Calculated properties

| compound | system | theory | remark | result |
|---|---|---|---|---|
| second intermediate in the aqueous cleavage of the Si-Ge bond of Si(GeH3)F2-GeH3 (a cluster model of SiGe) by water | 3 further explicit waters, in pure water, associative path; at this point: with the bond broken and a new group on the center | ωB97M-V/SMD//B3LYP-D4 | - | net atomic charge of the silicon centre from intrinsic atomic orbitals 1.65 e; intrinsic atomic orbital (IAO) charge of the departing germanium -0.30 e; new-bond Si–O Wiberg index 0.81 |
| gaseous OEt | name: ethoxyl radical | B2GP-PLYP-D3(BJ)//ωB97X-D3(BJ) | a structure keeps a stray imaginary mode | adiabatic electron affinity (AEA) 1.61 eV |
| the reaction Co(tmeda)Cl* → CoCl* + tmeda* on Co/Si-terminated CoSi(100) | tmeda: tetramethylethylenediamine | rev-vdW-DF2 | the barrier may be far too high, as the path may not begin at the reactant's lowest pose; DFT didn't follow the whole path | transition-state Co–N bond length for the bond being broken 3.05 angstrom; rigid-slab imaginary frequency at the first-order saddle point, given as a positive number 18 cm^-1; net atomic Bader charges summed over the adsorbate in the transition state -0.57 e; ZPE correction to E_a,fwd -0.07 eV |
| bare Ru(0001) | reaction ethanedithiol → C2H5S2* + H* (by C-H scission; ethanedithiol = 1,2-ethanedithiol), 1.01 nm² cell | optB88-vdW//r2SCAN+rVV10 | r2SCAN+rVV10 missed its lab check on barriers | activation barrier from the adsorbed state 0.60 eV; transition-state level, with the zero of energy at the separated reactants -1.76 eV |